DFT results

## Zr5Si3C [P6_3/mcm, No. 193]
DFT-r2SCAN results
net magnetic moment μ: 0.00 Bohr magnetons per atom

## Sn2OF2 [C2/m, No. 12]
r2SCAN+rVV10 results
net magnetic moment μ: 0.00 Bohr magnetons per atom

## La5YSc3Al6HfO23N [C2]
DFT-HSE06 results
net magnetic moment μ: 0.00 Bohr magnetons per atom

## indium nitride In3N [Pm-3m, No. 221]
DFT-HSE06 results
net magnetic moment μ: 0.00 Bohr magnetons per atom

## strontium magnesium vanadium oxide Sr4MgV3O13 [P-1, No. 2]
r2SCAN+U results
net magnetic moment μ: 0.00 Bohr magnetons per atom

## copper titanium oxide Cu4Ti3O8 [R-3m, No. 166]
DFT-r2SCAN results
net magnetic moment μ: 0.00 Bohr magnetons per atom

## potassium cadmium oxide K2CdO2 [P2_1/c, No. 14]
DFT-r2SCAN results
net magnetic moment μ: 0.00 Bohr magnetons per atom

## titanium vanadium nitride Ti4VN5 [P6_3/mmc, No. 194]
DFT-r2SCAN results
net magnetic moment μ: 0.00 Bohr magnetons per atom

## BaAg2SiSeS3 [Cm, No. 8]
r2SCAN+rVV10 results
net magnetic moment μ: 0.00 Bohr magnetons per atom

## zirconium tin boride Zr3SnB5 [P-3m1, No. 164]
DFT-r2SCAN results
net magnetic moment μ: 0.00 Bohr magnetons per atom

## CdGe5Te6 [P3m1, No. 156]
r2SCAN+D4 results
net magnetic moment μ: 0.00 Bohr magnetons per atom

## scandium indium boride ScInB [P-3m1, No. 164]
DFT-r2SCAN results
net magnetic moment μ: 0.12 Bohr magnetons per atom

## SrZr4SbN2 [Cmcm, No. 63]
DFT-r2SCAN results
net magnetic moment μ: 0.00 Bohr magnetons per atom

## mercury tungsten sulfide HgW2S4 [R32, No. 155]
r2SCAN+rVV10 results
net magnetic moment μ: 0.00 Bohr magnetons per atom

## Mg2ScSbN4 [P2/c]
r2SCAN+rVV10 results
net magnetic moment μ: 0.00 Bohr magnetons per atom

## ordered CaGa0.5Al1.5O4 [Pm, No. 6]
DFT-r2SCAN results
net magnetic moment μ: 0.00 Bohr magnetons per atom